O vacancy with added F near the interface of monoclinic HfO2(001) on amorphous SiO2, z = 6.2 Å into amorphous SiO2, with z = 0 at interface 1
functional: r²SCAN
remark: one site in one model; a metastable level in HSE06; the same calculation in HSE06 missed its lab check
height of the +1/0 charge-state transition level above the valence band maximum of monoclinic HfO2: 3.80 eV
height of the 0/-1 charge-state transition level above the valence band maximum of monoclinic HfO2: 3.63 eV